DFT results

Q: What does GGA-PBEsol give for Pd4Bi3 (I4/mmm)?
A: The bulk modulus B0 is 119 GPa.